First-principles data

When Sr2ZnBiAs in Cmc21 is calculated with r2SCAN+rVV10, the root-mean-square displacement of strontium atoms along a at 298 K is 0.108 Å, the RMS atomic displacement (Sr, b axis, 298 K) is 0.107 Å, the root mean square atomic displacement (Sr, ∥ c, 298 K) is 0.121 Å, the root-mean-square displacement of zinc atoms along a at 298 K is 0.104 Å, the RMS atomic displacement (Zn, b axis, 298 K) is 0.142 Å and the root mean square atomic displacement (Zn, ∥ c, 298 K) is 0.125 Å.